AgAl2V in P4/mmm
functional: r²SCAN
V 3d partial density of states at the Fermi level per eV per V atom: 0.73
Ag 4d partial density of states at the Fermi level per eV per Ag atom: 0.029
Al 3p partial density of states at the Fermi level per eV per Al atom: 0.12

CGaMn2Ni in P4/mmm
functional: r²SCAN
Mn 3d partial density of states at the Fermi level per eV per Mn atom: 0.52
Ni 3d partial density of states at the Fermi level per eV per Ni atom: 0.53
Ga 4s partial density of states at the Fermi level per eV per Ga atom: 0.048
Ga 4p partial density of states at the Fermi level per eV per Ga atom: 0.15
C 2p partial density of states at the Fermi level per eV per C atom: 0.22

La3PdSi3 in C2/m
functional: r²SCAN
La 5d partial density of states at the Fermi level per eV per La atom: 0.42
La 4f partial density of states at the Fermi level per eV per La atom: 0.040
Pd 4d partial density of states at the Fermi level per eV per Pd atom: 0.12
Si 3p partial density of states at the Fermi level per eV per Si atom: 0.15

Ga4PdSr in Cmcm
functional: r²SCAN
Sr 4d partial density of states at the Fermi level per eV per Sr atom: 0.31
Pd 4d partial density of states at the Fermi level per eV per Pd atom: 0.17
Ga 4s partial density of states at the Fermi level per eV per Ga atom: 0.065
Ga 4p partial density of states at the Fermi level per eV per Ga atom: 0.29

Y4FeGa12 in Im-3m
functional: r²SCAN
Y 4d partial density of states at the Fermi level per eV per Y atom: 0.25
Fe 3d partial density of states at the Fermi level per eV per Fe atom: 0.81
Ga 4s partial density of states at the Fermi level per eV per Ga atom: 0.053
Ga 4p partial density of states at the Fermi level per eV per Ga atom: 0.15

Co3Si in I4/mcm
functional: r²SCAN
Co 3d partial density of states at the Fermi level per eV per Co atom: 0.87
Si 3p partial density of states at the Fermi level per eV per Si atom: 0.12

ordered LaCuGe0.5Si0.5 in P-6m2
functional: r²SCAN
La 5d partial density of states at the Fermi level per eV per La atom: 0.45
La 4f partial density of states at the Fermi level per eV per La atom: 0.024
Cu 3d partial density of states at the Fermi level per eV per Cu atom: 0.048
Ge 4s partial density of states at the Fermi level per eV per Ge atom: 0.002
Ge 4p partial density of states at the Fermi level per eV per Ge atom: 0.14
Si 3p partial density of states at the Fermi level per eV per Si atom: 0.11

B2Co2LaN in I4/mmm
functional: r²SCAN
La 5d partial density of states at the Fermi level per eV per La atom: 0.21
La 4f partial density of states at the Fermi level per eV per La atom: 0.027
Co 3d partial density of states at the Fermi level per eV per Co atom: 0.30
B 2p partial density of states at the Fermi level per eV per B atom: 0.098
N 2p partial density of states at the Fermi level per eV per N atom: 0.055

spinel NiRh2S4
functional: r²SCAN
Ni 3d partial density of states at the Fermi level per eV per Ni atom: 1.07
Rh 4d partial density of states at the Fermi level per eV per Rh atom: 0.40
S 3p partial density of states at the Fermi level per eV per S atom: 0.36

Ag2Ni4Si7 in C2/m
functional: r²SCAN
Ni 3d partial density of states at the Fermi level per eV per Ni atom: 0.13
Ag 4d partial density of states at the Fermi level per eV per Ag atom: 0.034
Si 3p partial density of states at the Fermi level per eV per Si atom: 0.13

CaLa3Ru in Cm
functional: r²SCAN
Ca 3d partial density of states at the Fermi level per eV per Ca atom: 0.40
La 5d partial density of states at the Fermi level per eV per La atom: 0.98
La 4f partial density of states at the Fermi level per eV per La atom: 0.086
Ru 4d partial density of states at the Fermi level per eV per Ru atom: 0.17

Co5HfY4 in P4/mmm
functional: r²SCAN
Y 4d partial density of states at the Fermi level per eV per Y atom: 0.37
Hf 5d partial density of states at the Fermi level per eV per Hf atom: 0.36
Co 3d partial density of states at the Fermi level per eV per Co atom: 0.21